[HSE06] monoclinic HfO2, Ca replacing Hf (CaHf), net spin 1 μB at charge -1 and 0 μB at charge -2 (remark: one charge is never the lowest (negative U); such energies were too low in their lab check): E_em^vert (e⁻ capture, initial q = -1) = 3.49 eV